DFT results

Ca2InPN4 (Pmn21, orthorhombic)
functional: r2SCAN+D4
m_e*: 0.28 m0